Calculated properties

crystal & space group & system & functional & remark & energy relative to the state initialized with parallel spins [meV per Co atom] \\
\hline
hexagonal Cl$_{3}$CoTl & P6$_{3}$/mmc & udud magnetic order & DFT-r2SCAN & doubtful: the cells may be in different spin or electronic states, so their differences needn't come from the stated change & 319.6 \\